Computed values

When the splitting of surface-bound MoO((CH3)3CN) into surface-bound MoO and (CH3)3CN fragments on the (110) face of molybdenum is calculated with rev-vdW-DF2 (remark: this method puts whole depositions too far uphill; a ligand is bound by another atom than usual), the reaction energy (each species adsorbed separately) is 0.25 eV. When a zero-bias junction of FE Hf0.5Zr0.5O2(001) (Pca2_1) with Ta-terminated TaN(111) on both sides (8 cation planes thick, ordered alloy, rock-salt TaN strained to fit the film, abrupt single-domain model, polarization counted from cubic fluorite) is calculated with HSE06 band edges on the r²SCAN+rVV10 line-up (remark: this method missed its lab check; an electrode reconstructed), the electron barrier (interface that the polarization points away from) is 1.51 eV, the electron barrier (interface that the polarization points toward) is 2.15 eV, the hole barrier (interface that the polarization points away from) is 4.28 eV and the hole barrier (interface that the polarization points toward) is 3.64 eV. When the removal of one surface atom as CO(g) on initially bare diamond(100), with symmetric dimers (2×1), after adsorbing 1.0 O per nm² (1.01 nm² cell) is calculated with rev-vdW-DF2//r²SCAN+rVV10 (remark: not checked against measurements; an upper bound; its electronic state is in doubt; r2SCAN+rVV10's magnetism here may be an artefact), the removal energy (at the easiest site found, with any ligands taken from the surface) is 4.18 eV. When an In atom (bonded to 6 O; 2.52 Å from the defect) at interstitial H (charge -1; as a hydroxyl; nearest metals In at 2.5 Å, In at 2.6 Å, In at 2.6 Å, In at 2.7 Å and Zn at 3.4 Å) in amorphous InGaZnO_x (In/Ga/Zn molar ratio 5/1/3) is calculated with DFT (r2SCAN) (remark: not checked against measurements; a learned potential made the glass; it may ionize in a larger cell; metals trap two of the electrons, and in HSE06 such forms are almost never as stable as charge +1; includes a lasting rearrangement of the glass; without the cell's charged background, about 0.2 eV higher per unit of positive charge; with the core hole its sign may differ), the initial-state In 1s binding-energy shift (relative to its element's mean in the defect-free film) is -0.02 eV and the initial-state In 1s binding-energy shift (relative to the same atom without the defect) is 0.17 eV. We ran RPBE//rev-vdW-DF2 on SiHCl2(ads) → SiHCl(ads) + Cl(ads) on Si-terminated tetragonal MoSi2(112) (remark: not checked against measurements) and found that its reaction energy (each species adsorbed separately) is -0.24 eV. We ran r²SCAN+rVV10 on wurtzite ZnO with La on 4.17% of the cation sites and compensating vacancies on 2.08% of the cation sites (stress-free, one quasi-random Zn45La2O48 cell) (remark: not checked against measurements) and found that its static permittivity perpendicular to c (at fixed strain) is 10.94 and its static permittivity along c (at fixed strain) is 10.90. When interstitial H in amorphous In-Ga-Zn-O with an In:Ga:Zn atomic ratio of 3:1:2 (168-atom sample no. 5) is calculated with HSE06 + transition-state theory with r²SCAN prefactors (remark: a learned potential made the glass; the activation energy is too high, to judge by measurements; the highest saddle's energy is only estimated), the activation energy of the defect's diffusivity (charge +1, 100 to 400 °C) is 1.15 eV and the log10 of the diffusivity's Arrhenius prefactor in cm²/s (charge +1, 100 to 400 °C) is -1.4. When the second intermediate in the aqueous oxidation of the Si-Ge bond of Si(OH)3-GeH3 (a cluster model of SiGe) by peracetic acid (3 further explicit waters, etchant at 1 mol/L, multistep oxidation; at this point: adduct) is calculated with B3LYP-D4/C-PCM, the Si-Ge distance (bond to the leaving group) is 2.409 Å. We ran HSE06-D3//r²SCAN+rVV10 on HCOOH adsorbed on hydroxylated monoclinic HfO2(-111), with 2.3 terminal OH, 2.3 bridging OH and 2.3 H2O per nm² (coverage 0.76 per nm², intact) (remark: not checked against measurements; at best metastable, as a reacted form is lower in r2SCAN+rVV10) and found that its adsorption energy (negative if bound) is -1.20 eV. We ran r²SCAN+rVV10 on the etch step CH3F(g) → CH3 (on 1 N) + F (on 1 Ga) (CH3F breaking its C-F bond) on bare GaN(10-10) (0.99 nm² cell) (remark: not checked against measurements) and found that its activation barrier (from the adsorbed state) is 1.25 eV, its transition-state energy (relative to the separated reactants) is 0.57 eV and its reverse barrier is 3.51 eV. When a vacancy of Hf next to interstitial H in HfZrO4 (space group Pc) (an ordered alloy, in its lowest form at each charge) is calculated with DFT (r2SCAN) (remark: not checked against measurements), the relaxation volume (charge -3, Fermi level at the valence band top) is 6.8 Å³, the relaxation volume (charge -3, Fermi level at the conduction band bottom) is 0.5 Å³, the slope of the formation energy with tensile biaxial strain in the (001) plane (charge -3, Fermi level at the valence band top) is -58 meV/% and the slope of the formation energy with tensile strain under uniaxial stress along [100] (charge -3, Fermi level at the valence band top) is 27 meV/%. When the reaction 1/2 [RhCl(PF3)2]2(g) + 1/3 NH3(g) → Rh(s) + 2 PF3(g) + 1/6 N2(g) + HCl(g) is calculated with optB88-vdW//rev-vdW-DF2 (remark: this method missed its lab check, putting depositions too far uphill), the electronic reaction energy is 1.39 eV, the reaction free energy with each gas at 1 bar (200 °C) is -0.58 eV, the reaction free energy with each gas at 1 bar (300 °C) is -0.93 eV and the reaction free energy with each gas at 1 bar (400 °C) is -1.28 eV. We ran RPBE on the Zr vacancy on Si/Zr-terminated C49 ZrSi2(001) (ideal cut) (remark: the same calculation in r2SCAN missed its lab check on pure metals' adatoms; its lowest form is Si vacancy plus Si on Zr's site; a lower path may exist; a lower form of the defect may exist; may not be converged with the cell's size; this ideal face wouldn't be stable in equilibrium) and found that its migration barrier (along [100]) is 2.17 eV, its activation energy of diffusion, formation plus migration (along [100], stoichiometric crystal at 300 °C) is 2.54 eV, its migration barrier counted from the lowest metastable state on its path (along [100]) is 2.02 eV and its saddle-point energy relative to the unreconstructed defect (along [100]) is 1.78 eV. We ran harmonic transition-state theory on rev-vdW-DF2 on TiCl2(ad) + H(ad) → TiCl(ad) + HCl(ad) on TiSi2(021) (C49 phase, Si termination, a < c < b) (remark: this method missed its lab check on barriers; only an estimate, as no saddle converged) and found that its log10 of the forward rate constant in s⁻¹ (200 °C, per site at unit coverages) is -1.2, its log10 of the forward rate constant in s⁻¹ (300 °C, per site at unit coverages) is 1.5, its log10 of the forward rate constant in s⁻¹ (400 °C, per site at unit coverages) is 3.5 and its log10 of the backward rate constant in s⁻¹ (300 °C, per site at unit coverages) is 11.9. When the elementary step WF5* + * → WF4* + F* on W(110) is calculated with harmonic transition-state theory on r²SCAN+rVV10//rev-vdW-DF2 (remark: the same calculation in rev-vdW-DF2 missed its lab check on barriers; the saddle is mainly another motion than the bond's breaking), the log10 of the forward rate constant in s⁻¹ (200 °C) is 9.3, the log10 of the forward rate constant in s⁻¹ (300 °C) is 9.9, the log10 of the forward rate constant in s⁻¹ (400 °C) is 10.2 and the log10 of the backward rate constant in s⁻¹ (300 °C, per site at unit coverages) is 4.5. We ran DFT (r2SCAN) on the complex formed by silicon-site phosphorus and silicon-site boron in beta-Si3N4 (space group #176) (charge 0, C1 symmetry, local vibrational mode: the 6th highest of 6, in a phonon gap) (remark: its lab check passed, but had no case like this; may lie within the host's longitudinal optical band) and found that its isotope shift of the harmonic wavenumber (¹⁰B in place of ¹¹B at the defect's B) is 9.0 cm-1.